Compound	Case	Functional	Remark	Result
bare Ru(0001)	reaction thiophene → C4H3S* + H* (by C-H scission), 1.01 nm² cell	optB88-vdW//r2SCAN+rVV10	not checked against measurements	reaction energy (from the separated reactants to the adsorbed products) -2.11 eV
elementary step MoO(OH)Cl2* + * → MoOCl2* + OH* on Mo(111)	-	rev-vdW-DF2	this method puts whole depositions too far uphill	reaction energy (each species adsorbed separately) -0.08 eV